crystal & symmetry & system & functional & energy given off on taking up solid CdP2 [eV per formula unit of CdP₂] & gravimetric CdP2 uptake in the first step [%] & energy given off on taking up solid CuP2 [eV per formula unit of CuP₂] & gravimetric CuP2 uptake in the first step [%] \\
\hline
tetragonal Ag2SiP2 & I-42d & species: CdP2 CuP2, start: crystal & r2SCAN meta-GGA & 0.12 & 57 & 0.21 & 20.5 \\